PBE0-D3(BJ) predicts that the gas-phase reaction AsH2(NHtBu) → AsH2(NH2) + Me2C=CH2 (remark: not checked against measurements) has a reaction enthalpy at 298 K of 73.8 kJ mol⁻¹ and a ΔrS(298 K, 1 bar) of 181 J/(mol K).
PBE0-D3(BJ) predicts that the gas-phase reaction MoO2Br → MoOBr + O (remark: not checked against measurements) has a reaction enthalpy at 298 K of 586.5 kJ mol⁻¹ and an entropy change of the reaction at 298 K and 1 bar of 142 J/(mol K).
CCSD(T)//PBE0-D3(BJ) gives the gas-phase reaction Al(CH3CH(CH2)CH3)2(N(CH3)2) → Al(CH3CH(CH2)CH2)(CH3CH(CH2)CH3) + HN(CH3)2 (remark: not checked against measurements) a reaction enthalpy at 298 K of 194.9 kJ mol⁻¹.
r2SCAN-D4//ωB97X-D3(BJ) gives the gas-phase reaction SiCl3(CH2CH2CH3) + Si(OOH)(OSiH3)3 → Si(OSiH3)3(OOSiCl2(CH2CH2CH3)) + HCl (second reactant: a molecular model of a hydroperoxide; surface modeled: silica) (remark: not checked against measurements) an enthalpy of reaction at 298 K of -15.0 kJ mol⁻¹.
r2SCAN-D4//PBE0-D3(BJ) gives the gas-phase reaction Ti(NMe2)3(NiPr2) → Ti(NHiPr)(NMe2)3 + propene (remark: not checked against measurements) a reaction enthalpy at 298 K of 69.3 kJ mol⁻¹.
PBE0-D3(BJ)//ωB97X-D3(BJ) gives the gas-phase abstraction Al(CH3CH(CH3)O)(CH3)2 + OH → Al(CH3C(CH3)O)(CH3)2 + H2O an enthalpy of reaction at 298 K of -111.2 kJ mol⁻¹.
PBE0-D3(BJ)//ωB97X-D3(BJ) gives the gas-phase reaction Si(CH3)3(OCH3) + B(OH)(OSiH3)2 → Si(CH3)3(OB(OSiH3)2) + CH3OH (second reactant: a molecular model of boron's hydroxyl; surface modeled: silica) (remark: not checked against measurements) an enthalpy of reaction at 298 K of -10.5 kJ mol⁻¹.
ωB97M-V//PBE0-D3(BJ) gives the gas-phase reaction RuF5 + H2 → RuHF4 + HF (remark: not checked against measurements) a reaction enthalpy at 298 K of -95.6 kJ mol⁻¹, a ΔG (298 K, 1 bar) of -103 kJ mol⁻¹, a ΔG (500 K, 1 bar) of -107 kJ mol⁻¹ and a ΔG (700 K, 1 bar) of -111 kJ mol⁻¹.
ωB97M-V//ωB97X-D3(BJ) gives the gas-phase reaction MoO2Br2 + cyclo[OSiH2OSiH2OSiH2OSiH2] → MoO2(OSiH2OSiH2OSiH2OSiH2Br)Br (second reactant: a molecular model of a siloxane ring of four Si; surface modeled: silica) (remark: not checked against measurements) an enthalpy of reaction at 298 K of 2.4 kJ mol⁻¹, a ΔG_r at 1 bar and 100 °C of 72.7 kJ mol⁻¹, a ΔG_r at 1 bar and 200 °C of 92.1 kJ mol⁻¹, a ΔG_r at 1 bar and 300 °C of 111.3 kJ mol⁻¹ and a ΔG_r at 1 bar and 400 °C of 130.3 kJ mol⁻¹.
r2SCAN-D4//ωB97X-D3(BJ) predicts that RuO₄ + H₂ → RuO₂(OH)₂ (addition, gas phase) (remark: not checked against measurements) has an enthalpy of reaction at 298 K of -157.4 kJ mol⁻¹.
PBE0-D3(BJ)//ωB97X-D3(BJ) predicts that the gas-phase ligand-exchange reaction SiHCl₃ + SiH₂Cl₂ → SiCl₄ + SiH₃Cl (remark: not checked against measurements) has an enthalpy of reaction at 298 K of 7.1 kJ mol⁻¹.
PBE0-D3(BJ)//ωB97X-D3(BJ) predicts that the gas-phase oxidative addition Ru(tmm)(CO)2 + CH3OH → RuH(CH3O)(tmm)(CO)2 (tmm: trimethylenemethane) (remark: the same calculation in ωB97M-V missed its lab check on transition metals' reaction enthalpies; a species has a lower, rearranged form) has an enthalpy of reaction at 298 K of 70.5 kJ mol⁻¹.